DFT (r2SCAN) run on amorphous indium gallium zinc oxide with an atomic ratio of In:Ga:Zn = 2:1:3, Ga atom (bonded to 4 O; 3.89 Å from the defect) at an O vacancy (charge +2; the missing O was bonded to 2 In, 1 Ga and 1 Zn; nearest metals In at 2.2 Å, Ga at 2.3 Å, In at 2.3 Å, Zn at 2.9 Å and Zn at 3.4 Å) (remark: such values missed their lab check; a learned potential made the glass; includes a lasting rearrangement of the glass) finished: quadrupole coupling C_Q of ⁷¹Ga = 21.6 MHz, field-gradient asymmetry η = 0.62
DFT (r2SCAN) run on amorphous InGaZnO4, Ga atom (bonded to 4 O; 3.97 Å from the defect) at interstitial H (charge +1; as a hydroxyl; nearest metals Zn at 2.5 Å, Ga at 2.5 Å, In at 2.6 Å, Zn at 2.6 Å and In at 2.9 Å) (remark: such values missed their lab check; a learned potential made the glass; includes a lasting rearrangement of the glass) finished: quadrupole coupling C_Q of ⁷¹Ga = -18.6 MHz, field-gradient asymmetry η = 0.52
HSE06 on r2SCAN geometries run on amorphous indium gallium zinc oxide with an atomic ratio of In:Ga:Zn = 1:1:2, Ga atom (bonded to 4 O and 1 H; to 4 O without the defect; 1.70 Å from the defect) at interstitial H (charge -1; as H on metal; nearest metals Zn at 1.7 Å, Ga at 1.7 Å, Zn at 2.9 Å, Zn at 3.0 Å and In at 3.3 Å) (remark: such values missed their lab check; a learned potential made the glass; usually not the lowest form at this charge; includes a lasting rearrangement of the glass) finished: quadrupole coupling C_Q of ⁷¹Ga = 12.2 MHz
DFT (r2SCAN) run on amorphous indium gallium zinc oxide with an atomic ratio of In:Ga:Zn = 1:4:1, Ga atom (bonded to 5 O; 2.55 Å from the defect) at an O vacancy holding two H (charge +2; as one H on metal and a hydroxyl; the missing O was bonded to 3 Ga; nearest metals Ga at 1.8 Å, Ga at 2.4 Å, Ga at 2.8 Å, Ga at 2.9 Å and Ga at 3.1 Å) (remark: such values missed their lab check; a learned potential made the glass) finished: quadrupole coupling C_Q of ⁷¹Ga = -5.3 MHz, field-gradient asymmetry η = 0.88
LAK on r2SCAN geometries run on amorphous indium gallium zinc oxide with an atomic ratio of In:Ga:Zn = 1:2:1, Ga atom (bonded to 4 O; 2.85 Å from the defect) at an O vacancy holding two H (charge +2; as one H on metal and a hydroxyl; the missing O was bonded to 1 In, 2 Ga and 1 Zn; nearest metals Zn at 1.8 Å, In at 2.0 Å, Ga at 2.4 Å, Ga at 2.8 Å and Ga at 3.2 Å) (remark: such values missed their lab check; a learned potential made the glass; includes a lasting rearrangement of the glass) finished: quadrupole coupling C_Q of ⁷¹Ga = 17.1 MHz
LAK on r2SCAN geometries run on non-crystalline Ga-Zn oxide of metal composition Ga:Zn = 1:1, Ga atom (bonded to 4 O; 3.94 Å from the defect) at interstitial H (charge -1; as H on metal; nearest metals Zn at 1.7 Å, Zn at 1.9 Å, Ga at 2.4 Å, Ga at 3.2 Å and Zn at 3.3 Å) (remark: such values missed their lab check; a learned potential made the glass; usually not the lowest form at this charge) finished: quadrupole coupling C_Q of ⁷¹Ga = -20.3 MHz
HSE06 on r2SCAN geometries run on amorphous form of Ga2O3, Ga atom (bonded to 5 O; 3.82 Å from the defect) at an O vacancy (charge +2; the missing O was bonded to 3 Ga; nearest metals Ga at 2.4 Å, Ga at 2.5 Å, Ga at 2.6 Å, Ga at 3.5 Å and Ga at 3.5 Å) (remark: such values missed their lab check; a learned potential made the glass; includes a lasting rearrangement of the glass) finished: quadrupole coupling C_Q of ⁷¹Ga = -15.3 MHz
HSE06 on r2SCAN geometries run on amorphous indium gallium zinc oxide with an atomic ratio of In:Ga:Zn = 3:1:1, Ga atom (bonded to 5 O; 3.81 Å from the defect) at an O vacancy holding one H (charge -1; as H on metal; the missing O was bonded to 2 In and 2 Zn; nearest metals Ga at 1.6 Å, In at 1.6 Å, Zn at 2.1 Å, Ga at 3.2 Å and Zn at 3.4 Å) (remark: such values missed their lab check; a learned potential made the glass; it may ionize in a larger cell; metals trap two of the electrons, and in HSE06 such forms are almost never as stable as charge +1) finished: quadrupole coupling C_Q of ⁷¹Ga = 13.5 MHz
LAK on r2SCAN geometries run on amorphous In-Ga-Zn oxide (In:Ga:Zn = 2:1:1), Ga atom (bonded to 5 O; to 6 O without the defect; 4.00 Å from the defect) at an O vacancy holding one H (charge -1; as H on metal; the missing O was bonded to 4 In; nearest metals In at 1.9 Å, In at 2.4 Å, In at 2.7 Å, In at 2.9 Å and In at 3.5 Å) (remark: such values missed their lab check; a learned potential made the glass; it may ionize in a larger cell; metals trap two of the electrons, and in HSE06 such forms are almost never as stable as charge +1; the sign means little, as η is near 1) finished: quadrupole coupling C_Q of ⁷¹Ga = -7.2 MHz
r2SCAN with semicore states run on amorphous In-Ga-Zn oxide (In:Ga:Zn = 1:3:2), Ga atom (bonded to 4 O at 1.81 to 1.93 Å), defect-free, quenched sample 4 (remark: such values missed their lab check; a learned potential made the glass; the sign means little, as η is near 1) finished: quadrupole coupling C_Q of ⁷¹Ga = 18.2 MHz
HSE06 on r2SCAN geometries run on non-crystalline In-Ga oxide of metal composition In:Ga = 1:5, Ga atom (bonded to 5 O; 3.91 Å from the defect) at an O vacancy holding one H (charge +1; as H on metal; the missing O was bonded to 3 Ga; nearest metals Ga at 1.8 Å, Ga at 1.8 Å, Ga at 2.2 Å, Ga at 3.5 Å and Ga at 3.9 Å) (remark: such values missed their lab check; a learned potential made the glass) finished: quadrupole coupling C_Q of ⁷¹Ga = -10.0 MHz
DFT (r2SCAN) run on non-crystalline Ga-Zn oxide of metal composition Ga:Zn = 2:1, Ga atom (neighbours O at 1.83, 1.85 and 1.89 Å; H at 1.57 Å; nearest metal Ga at 3.00 Å; 1.57 Å from the defect) at an O vacancy holding one H (charge +1; as H on metal; the missing O was bonded to 2 Ga and 2 Zn; nearest metals Ga at 1.8 Å, Zn at 2.1 Å, Ga at 2.4 Å, Zn at 2.6 Å and Ga at 3.4 Å) (remark: such values missed their lab check; a learned potential made the glass; the sign means little, as η is near 1) finished: quadrupole coupling C_Q of ⁷¹Ga = -21.1 MHz, field-gradient asymmetry η = 0.97
LAK on r2SCAN geometries run on amorphous In-Ga-Zn oxide (In:Ga:Zn = 2:2:1), Ga atom (bonded to 4 O at 1.82 to 1.85 Å), defect-free, quenched sample 8 (remark: such values missed their lab check; a learned potential made the glass) finished: quadrupole coupling C_Q of ⁷¹Ga = 13.9 MHz
DFT (r2SCAN) run on non-crystalline In-Ga oxide of metal composition In:Ga = 1:2, Ga atom (bonded to 6 O; to 5 O without the defect; 3.19 Å from the defect) at interstitial H (charge -1; as a hydroxyl; nearest metals Ga at 2.3 Å, Ga at 2.5 Å, In at 2.7 Å, Ga at 2.9 Å and In at 3.1 Å) (remark: such values missed their lab check; a learned potential made the glass; metals trap two of the electrons, and in HSE06 such forms are almost never as stable as charge +1) finished: quadrupole coupling C_Q of ⁷¹Ga = 15.9 MHz, field-gradient asymmetry η = 0.41
LAK on r2SCAN geometries run on non-crystalline Ga-Zn oxide of metal composition Ga:Zn = 5:1, Ga atom (bonded to 4 O; to 5 O without the defect; 3.45 Å from the defect) at an O vacancy holding one H (charge +1; as H on metal; the missing O was bonded to 2 Ga and 2 Zn; nearest metals Ga at 1.9 Å, Zn at 2.0 Å, Zn at 2.3 Å, Ga at 2.4 Å and Ga at 3.2 Å) (remark: such values missed their lab check; a learned potential made the glass) finished: quadrupole coupling C_Q of ⁷¹Ga = 17.4 MHz
HSE06 on r2SCAN geometries run on amorphous indium gallium zinc oxide with an atomic ratio of In:Ga:Zn = 1:3:6, Ga atom (bonded to 4 O; 3.18 Å from the defect) at interstitial H (charge +1; as a hydroxyl; nearest metals Ga at 2.4 Å, Zn at 2.4 Å, Zn at 2.6 Å, Ga at 3.2 Å and Zn at 3.4 Å) (remark: such values missed their lab check; a learned potential made the glass) finished: quadrupole coupling C_Q of ⁷¹Ga = 14.2 MHz
LAK on r2SCAN geometries run on amorphous indium gallium zinc oxide with an atomic ratio of In:Ga:Zn = 3:2:1, Ga atom (bonded to 5 O; to 6 O without the defect; 2.37 Å from the defect) at an O vacancy (charge 0; the missing O was bonded to 2 In and 2 Ga; nearest metals In at 1.9 Å, Ga at 2.2 Å, In at 2.3 Å, Ga at 2.4 Å and In at 2.9 Å) (remark: such values missed their lab check; a learned potential made the glass) finished: quadrupole coupling C_Q of ⁷¹Ga = -7.4 MHz
LAK on r2SCAN geometries run on non-crystalline Ga-Zn oxide of metal composition Ga:Zn = 1:2, Ga atom (bonded to 4 O; 3.74 Å from the defect) at interstitial H (charge -1; as a hydroxyl; nearest metals Zn at 2.4 Å, Ga at 2.4 Å, Zn at 2.4 Å, Zn at 2.7 Å and Zn at 2.7 Å) (remark: such values missed their lab check; a learned potential made the glass; metals trap two of the electrons, and in HSE06 such forms are almost never as stable as charge +1) finished: quadrupole coupling C_Q of ⁷¹Ga = -9.1 MHz
DFT (r2SCAN) run on amorphous indium gallium zinc oxide with an atomic ratio of In:Ga:Zn = 4:2:3, Ga atom (bonded to 5 O; 3.68 Å from the defect) at an O vacancy (charge 0; the missing O was bonded to 2 In and 2 Zn; nearest metals In at 1.7 Å, In at 2.2 Å, Zn at 2.2 Å, Zn at 2.6 Å and In at 3.4 Å) (remark: such values missed their lab check; a learned potential made the glass) finished: quadrupole coupling C_Q of ⁷¹Ga = 15.9 MHz, field-gradient asymmetry η = 0.55
HSE06 on r2SCAN geometries run on non-crystalline Ga-Zn oxide of metal composition Ga:Zn = 1:5, Ga atom (bonded to 4 O; 3.92 Å from the defect) at interstitial H (charge -1; as H on metal; nearest metals Zn at 1.6 Å, Zn at 2.7 Å, Zn at 2.8 Å, Zn at 3.0 Å and Zn at 3.2 Å) (remark: such values missed their lab check; a learned potential made the glass; usually not the lowest form at this charge; includes a lasting rearrangement of the glass) finished: quadrupole coupling C_Q of ⁷¹Ga = 23.8 MHz